Simulation summary

Within r²SCAN+U, the sodium copper oxide NaCuO₂ in Pnnm is found to have a crystallographic density Dx of 4.39 g/cc and an energy relative to competing phases of 28 meV/atom.
Within r²SCAN+rVV10, CuCdMnPtO₆ in Pmma is found to have a crystallographic density Dx of 8.09 g/cc, an energy relative to competing phases of 18 meV/atom and a cohesive energy of 4.49 eV per atom.
Si2As2O7 in P3 was studied in DFT-r2SCAN, where its crystallographic density Dx equals 3.01 g/cc, its energy relative to competing phases equals 63 meV/atom and its cohesive energy equals 5.34 eV per atom.
Within DFT-r2SCAN, the lithium fluoride LiF in P6₃/mmc is found to have a crystallographic density Dx of 2.31 g/cc, an energy relative to competing phases of 25 meV/atom and a cohesive energy of 4.37 eV per atom. In experiments on LiF (Fm-3m), the density is 2.635 g/cm³ (298 K) and the cohesive energy is 4.35 eV per atom (single crystal).
Within DFT-r2SCAN, the V-Pd-Be compound V₆PdBe in Pm3̄ is found to have a crystallographic density Dx of 6.69 g/cc, an energy relative to competing phases of 63 meV/atom, a cohesive energy of 4.58 eV per atom and a DOS at the Fermi level of 1.08 per eV per atom.
Within DFT-r2SCAN, the barium neodymium copper telluride BaNd₃CuTe₄ in R3m is found to have a crystallographic density Dx of 6.56 g/cc, an energy relative to competing phases of 214 meV/atom and a DOS at the Fermi level of 0.42 per eV per atom.
Within r²SCAN+U, the titanium niobium vanadium oxide TiNb₆V₄O₁₄ in C2/c is found to have a crystallographic density Dx of 6.14 g/cc and an energy relative to competing phases of 33 meV/atom.
Within HSEsol, Rb₄LiSn₈TeI₃Br₈Cl₈ in P1 is found to have a crystallographic density Dx of 4.04 g/cc.
the cesium copper hafnium telluride CsCuHfTe₃ in P2₁/m was studied in r²SCAN+rVV10, where its crystallographic density Dx equals 6.40 g/cc, its energy relative to competing phases equals -20 meV/atom and its cohesive energy equals 4.11 eV per atom.
Li₃CaY₁₂O₁₂N₄ in Im3̄m was studied in DFT-r2SCAN, where its crystallographic density Dx equals 5.33 g/cc, its energy relative to competing phases equals 79 meV/atom, its cohesive energy equals 6.27 eV per atom and its DOS at the Fermi level equals 0.14 per eV per atom.
monoclinic MnSb₂S₄ in C2/m was studied in r²SCAN+rVV10, where its crystallographic density Dx equals 4.31 g/cc, its energy relative to competing phases equals 2 meV/atom and its cohesive energy equals 3.59 eV per atom. Experimentally, MnSb2S4 (Pnma) has a density of 4.512 g/cm³ (single crystal, 295 K, X-ray density, single-crystal X-ray diffraction).
Within r²SCAN+U, Nd3Ni2TaO9 in P21/c is found to have a crystallographic density Dx of 7.88 g/cc.